1. reaction Rh(CH2CHCHCH2)(Cp)* → Rh(cyclo[CCHCHCHCH])(CH2CHCHCH2)* + H* on Rh(211): rev-vdW-DF2 C-H separation at the saddle point for the dissociating bond 1.64 angstrom, magnitude of the imaginary vibrational wavenumber at the saddle point, slab kept rigid 800 cm⁻¹, net Bader charge of the adsorbate at the transition state -0.28 e, change in forward activation energy on including zero-point energy -0.12 eV
2. reaction Zr(N(CH3)2)* → Zr(CH3NCH2)* + H* on Si-terminated ZrSi2(021) (axes c < a < b): rev-vdW-DF2 (remark: the barrier may be too low, as DFT didn't follow the whole path) C-H separation at the saddle point for the dissociating bond 1.82 angstrom, magnitude of the imaginary vibrational wavenumber at the saddle point, slab kept rigid 205 cm⁻¹, net Bader charge of the adsorbate at the transition state 0.82 e, change in forward activation energy on including zero-point energy -0.16 eV
3. decomposition of surface-bound C2H2 to surface-bound CHC and hydrogen adatom on Ru(10-11): rev-vdW-DF2 C-H separation at the saddle point for the dissociating bond 1.49 angstrom, magnitude of the imaginary vibrational wavenumber at the saddle point, slab kept rigid 817 cm⁻¹, net Bader charge of the adsorbate at the transition state -0.66 e, change in forward activation energy on including zero-point energy -0.14 eV
4. CH3CH2CH2CH2* dissociation to CH3CH2CH2CH* + H* on the TiN(100) surface exposing both N and Ti: rev-vdW-DF2 C-H separation at the saddle point for the dissociating bond 1.84 angstrom, magnitude of the imaginary vibrational wavenumber at the saddle point, slab kept rigid 584 cm⁻¹, net Bader charge of the adsorbate at the transition state -0.13 e, change in forward activation energy on including zero-point energy -0.10 eV
5. reaction cyclo[C(CH2CH3)CH2CHCHCHCH]* → PhEt* + H* on Mo(111), PhEt: ethylbenzene: rev-vdW-DF2 C-H separation at the saddle point for the dissociating bond 1.54 angstrom, magnitude of the imaginary vibrational wavenumber at the saddle point, slab kept rigid 828 cm⁻¹, net Bader charge of the adsorbate at the transition state -1.18 e, change in forward activation energy on including zero-point energy -0.16 eV
6. the reaction cyclo[C(C)CHCHCHCH]* + O* → cyclo[C(C)CCHCHCH]* + OH* on Ir(211): rev-vdW-DF2 (remark: the barrier may be too low, as DFT didn't follow the whole path) C-H separation at the saddle point for the dissociating bond 1.52 angstrom, TS H···O distance (bond formation) 1.13 angstrom, magnitude of the imaginary vibrational wavenumber at the saddle point, slab kept rigid 709 cm⁻¹, net Bader charge of the adsorbate at the transition state -0.99 e, change in forward activation energy on including zero-point energy -0.14 eV
7. the reaction CH3C* → CH2C* + H* on Si-terminated C54-TiSi2(111): rev-vdW-DF2 C-H separation at the saddle point for the dissociating bond 1.61 angstrom, magnitude of the imaginary vibrational wavenumber at the saddle point, slab kept rigid 881 cm⁻¹, net Bader charge of the adsorbate at the transition state -1.87 e, change in forward activation energy on including zero-point energy -0.11 eV
8. Sc(C2H5)Cl2* dissociation to Sc(C2H4)Cl2* + H* on the Al3Sc(111) surface exposing both Al and Sc: rev-vdW-DF2 (remark: the barrier may be too low, as DFT didn't follow the whole path) C-H separation at the saddle point for the dissociating bond 1.65 angstrom, magnitude of the imaginary vibrational wavenumber at the saddle point, slab kept rigid 769 cm⁻¹, net Bader charge of the adsorbate at the transition state -0.65 e, change in forward activation energy on including zero-point energy -0.16 eV
9. the reaction CCHCHCHC* → CCHCCHC* + H* on Ni(111): rev-vdW-DF2 C-H separation at the saddle point for the dissociating bond 1.69 angstrom, magnitude of the imaginary vibrational wavenumber at the saddle point, slab kept rigid 826 cm⁻¹, net Bader charge of the adsorbate at the transition state -1.09 e, change in forward activation energy on including zero-point energy -0.18 eV
10. the reaction CH3N(CH3)CHCN(CH3)CH3* + O* → CH3N(CH2)CHCN(CH3)CH3* + OH* on Co(0001): rev-vdW-DF2 C-H separation at the saddle point for the dissociating bond 1.46 angstrom, TS H···O distance (bond formation) 1.22 angstrom, magnitude of the imaginary vibrational wavenumber at the saddle point, slab kept rigid 1361 cm⁻¹, net Bader charge of the adsorbate at the transition state -1.41 e, change in forward activation energy on including zero-point energy -0.16 eV
11. surface reaction CH3N* → CH2N* + H* on the Ni-terminated δ-Ni2Si(100) surface (axes b < a < c): rev-vdW-DF2 C-H separation at the saddle point for the dissociating bond 1.69 angstrom, magnitude of the imaginary vibrational wavenumber at the saddle point, slab kept rigid 667 cm⁻¹, net Bader charge of the adsorbate at the transition state -1.01 e, change in forward activation energy on including zero-point energy -0.14 eV
12. the reaction CH3N(CH2)CH2C(CH2)O* + O* → CH2N(CH2)CH2C(CH2)O* + OH* on Cu(111): rev-vdW-DF2 C-H separation at the saddle point for the dissociating bond 1.41 angstrom, TS H···O distance (bond formation) 1.18 angstrom, magnitude of the imaginary vibrational wavenumber at the saddle point, slab kept rigid 1202 cm⁻¹, net Bader charge of the adsorbate at the transition state -1.09 e, change in forward activation energy on including zero-point energy -0.17 eV
13. the reaction CH3C(CH)O* → CH2C(CH)O* + H* on Si-terminated NiSi2(111): rev-vdW-DF2 C-H separation at the saddle point for the dissociating bond 1.62 angstrom, magnitude of the imaginary vibrational wavenumber at the saddle point, slab kept rigid 923 cm⁻¹, net Bader charge of the adsorbate at the transition state -1.84 e, change in forward activation energy on including zero-point energy -0.15 eV
14. C2H6* ⟶ C2H5* + H* dissociation on the mixed Ru/Si-terminated (110) facet of RuSi (CsCl type): rev-vdW-DF2 C-H separation at the saddle point for the dissociating bond 1.73 angstrom, magnitude of the imaginary vibrational wavenumber at the saddle point, slab kept rigid 614 cm⁻¹, net Bader charge of the adsorbate at the transition state -0.17 e, change in forward activation energy on including zero-point energy -0.12 eV
15. dissociation of C2H5* into CH3CH* and H* on Si-terminated hexagonal MoSi2(10-11): rev-vdW-DF2 C-H separation at the saddle point for the dissociating bond 1.66 angstrom, magnitude of the imaginary vibrational wavenumber at the saddle point, slab kept rigid 891 cm⁻¹, net Bader charge of the adsorbate at the transition state -1.00 e, change in forward activation energy on including zero-point energy -0.15 eV
16. reaction Rh(CH3CH(CH2)CH3)(PF3)2* → Rh(CH3C(CH2)CH3)(PF3)2* + H* on Al/Rh-terminated RhAl(110): rev-vdW-DF2 (remark: further bonds break past the saddle) C-H separation at the saddle point for the dissociating bond 1.60 angstrom, magnitude of the imaginary vibrational wavenumber at the saddle point, slab kept rigid 620 cm⁻¹, net Bader charge of the adsorbate at the transition state -0.97 e, change in forward activation energy on including zero-point energy -0.17 eV